Simulation summary

crystal, space group, system, method, surface energy σ [J m-2]
Ag8Ga7SbO16, R-3m, (01-12) surface, r2SCAN, 0.5
AuCu3-type LaPd₃(111) slab, -, -, r2SCAN, 1.2